{"compound": "Au₅Sn₆", "space_group": "C2/m", "method": "r2SCAN", "maximum ρλ over the transport axes [×10⁻¹⁶ Ω m²]": 19.4}
{"compound": "LaYIr2Ga2", "space_group": "P-3m1", "method": "r2SCAN", "maximum ρλ over the transport axes [×10⁻¹⁶ Ω m²]": 20.9}
{"compound": "IrNV₂", "space_group": "R3m", "method": "r2SCAN", "maximum ρλ over the transport axes [×10⁻¹⁶ Ω m²]": 16.2}
{"compound": "Pd3AgAu3", "space_group": "P63/m", "method": "r2SCAN", "maximum ρλ over the transport axes [×10⁻¹⁶ Ω m²]": 15.8}
{"compound": "Cs₂SbTl₃", "space_group": "C2/c", "method": "r2SCAN", "maximum ρλ over the transport axes [×10⁻¹⁶ Ω m²]": 537}
{"compound": "Cu₅Mn", "space_group": "Cmmm", "method": "r2SCAN", "maximum ρλ over the transport axes [×10⁻¹⁶ Ω m²]": 9.73, "spin polarization P of the electric current [%]": 43}
{"compound": "MnNiSTe", "space_group": "R3m", "method": "r²SCAN+rVV10", "maximum ρλ over the transport axes [×10⁻¹⁶ Ω m²]": 522}
{"compound": "CuFeLaSi₂", "space_group": "I-4m2", "method": "r2SCAN", "maximum ρλ over the transport axes [×10⁻¹⁶ Ω m²]": 24.8}
{"compound": "Sc2Ru5B2Sb", "space_group": "P4/mbm", "method": "r2SCAN", "maximum ρλ over the transport axes [×10⁻¹⁶ Ω m²]": 28.1}
{"compound": "Rh₈Ru", "space_group": "I4/mmm", "method": "r2SCAN", "maximum ρλ over the transport axes [×10⁻¹⁶ Ω m²]": 6.19}
{"compound": "DyNi₁₀Si₂", "space_group": "P4/nmm", "method": "r2SCAN", "maximum ρλ over the transport axes [×10⁻¹⁶ Ω m²]": 21.9}
{"compound": "AsBi₂S", "space_group": "R-3m", "method": "r²SCAN+rVV10", "maximum ρλ over the transport axes [×10⁻¹⁶ Ω m²]": 14.8}